Calculated properties

amorphous In-Zn-O with In:Zn = 2:1, In atom (bonded to 6 O; 3.95 Å from the defect) at an O vacancy holding one H (charge -1; as H on metal; the missing O was bonded to 3 In; nearest metals In at 1.7 Å, In at 1.9 Å, In at 2.2 Å, In at 3.3 Å and In at 3.7 Å); LAK on r2SCAN geometries (remark: such values missed their lab check, which had only other elements; a learned potential made the glass; it may ionize in a larger cell; metals trap two of the electrons, and in HSE06 such forms are almost never as stable as charge +1; the sign means little, as η is near 1); QCC C_Q for In-115 104 MHz
otherwise H-passivated InN(0001) slab with the 2×2 N-adatom structure, reaction CH3* + H* → CH4(g) (recombinative desorption) at an adatom and the nearest rest atom (N-CH3 and In-H), 1.30 nm² cell; transition-state theory on rev-vdW-DF2//r2SCAN+rVV10 (remark: r2SCAN+rVV10 missed its lab check on barriers; a lower path may exist); log₁₀ of the first-order rate constant for barrier crossing at 400 °C, in s⁻¹ -13.7; log₁₀ of the first-order rate constant for barrier crossing at 550 °C, in s⁻¹ -8.7; log₁₀ of the first-order rate constant for barrier crossing at 700 °C, in s⁻¹ -5.2
Pb-substituted perovskite SrTiO3 (2 Pb on Sr sites per 8 formula units), one quasi-random cell, stress-free, space group Pm; DFT (PBEsol) (remark: not checked against measurements; its symmetry isn't settled); min. optical phonon freq. at Γ (40 atoms/cell, no NAC) 23 cm^-1; max. optical phonon freq. at Γ (40-atom cell, no NAC) 816 cm^-1
surface reaction Si3H8(a) → SiH3SiH2(a) + SiH3(a) on Si-terminated NbSi2(10-12) with I preadsorbed at 5.2 atoms nm⁻², 1.53 nm² cell; harmonic transition-state theory on optB88-vdW//rev-vdW-DF2 (remark: the same calculation in rev-vdW-DF2 missed its lab check on clean surfaces' barriers; an adsorbed state may be short-lived; DFT didn't follow the whole path); log10 of the forward rate coefficient in s⁻¹ at 200 °C 0.6; log10 of the forward rate coefficient in s⁻¹ at 300 °C 2.5; log10 of the forward rate coefficient in s⁻¹ at 400 °C 3.8
Al(CH3)2Cl + CH3SH → Al(CH3S)(CH3)Cl + CH4 (gas-phase protonolysis); ωB97X-D3(BJ); d(Al-C) for the reacting bond of reactant 1 1.94 Å; Mayer bond order of the reacting Al-C bond in the first reactant 1.10; Al Hirshfeld charge (first reactant) 0.58 e; H–S bond length (reacting bond, second reactant) 1.34 Å; Mayer bond order of the reacting H-S bond in the second reactant 0.98
a-SiO2 with free OH at 1.4 per nm², reaction Si* + Htfac(g) → Si(tfac)* + H* (on O) (tfac = trifluoroacetylacetonate) at a top Si atom (originally bonded to 4 O), 1.45 nm² cell; HSE06-D3(BJ)//r2SCAN+rVV10 (remark: not checked against measurements; one patch of a glass that a learned potential made; the site is in a strained three-membered ring; the surface is metastable, as it has a lower form); reaction energy of ligand uptake -1.72 eV
rhombohedral BTO, Mn_Ba defect, with the pure elements as reservoirs; hybrid DFT (HSE06) (remark: an unsure finite-size correction; a hybrid suits this metal reservoir poorly; not checked against measurements); formation energy in the +5 charge state with the Fermi level at the valence band maximum -1.53 eV
amorphous Ga-Zn-O with Ga:Zn = 1:1, Ga atom (bonded to 4 O; 3.44 Å from the defect) at an O vacancy with one H 2.2 Å away (charge -1; as H on metal; the missing O was bonded to 1 Ga and 3 Zn; the metals nearest to the vacant site are Zn at 1.5 Å, Zn at 1.9 Å, Zn at 2.1 Å, Ga at 2.3 Å and Ga at 3.4 Å); LAK on r2SCAN geometries (remark: such values missed their lab check; a learned potential made the glass; the structure isn't a minimum in HSE06; metals trap two of the electrons); gallium-71 quadrupolar coupling C_Q 17.0 MHz
first transition state in the aqueous oxidation of the Si-H bond of Si(OSiH3)2(SiH3)-H (a cluster model of silicon's native oxide) by H2O2 with HF, 3 further explicit waters, etchant at 1 mol/L, its parts already together, multistep oxidation; at this point: Si-O forms and H transfer; B3LYP-D4/C-PCM; Si-H bond distance (bond to the leaving group) 1.483 Å; unsigned wavenumber of the imaginary mode 506 cm^-1; bond-forming Si–O distance 1.985 Å; attack angle relative to the bond to the leaving group 78 degrees
the reaction Ir(hfac)(CO)2* + O* → Ir(CO)2* + CF3C(O)2CHC(CF3)O* on Ir(100), hfac: hexafluoroacetylacetonate; RPBE//rev-vdW-DF2 (remark: this method puts whole depositions too far uphill); reaction energy for separately adsorbed reactants and products -0.11 eV
amorphous In-Zn-O with In:Zn = 1:1, In atom (bonded to 4 O at 2.06 to 2.09 Å), defect-free, quenched sample 5; DFT (r2SCAN) (remark: such values missed their lab check, which had only other elements; a learned potential made the glass); QCC C_Q for In-115 -207 MHz; asymmetry parameter of the nuclear quadrupole interaction 0.58
Cu [Fm-3m], randomly placed F atoms on Cu sites, 2.9 per 100 lattice sites; LDA on PBEsol geometries (remark: many defects may have changed form on relaxing); DOS at EF 0.29 states/(eV atom)